Q: What does DFT-HSE06 give for a C vacancy near the interface of Al2O3 on 4H-SiC(0001) (1.4 Å into the 4H-SiC from interface 1, the Si face, (0001), of 4H-SiC against Al2O3, at a site bonded to 4 Si) (remark: one site in one model; a metastable level; this method missed its lab check; includes rebonding)?
A: The Franck–Condon level for -1 → -2 above the valence band top of 4H-SiC is 3.53 eV, the reorganization energy in the final charge state, q = -1 → -2 is 0.81 eV, the Franck–Condon level for -2 → -1 above the valence band top of 4H-SiC is 1.98 eV, the reorganization energy in the final charge state, q = -2 → -1 is 0.74 eV and the mass-weighted distortion ΔQ (-1/-2) is 2.7 amu^½ Å.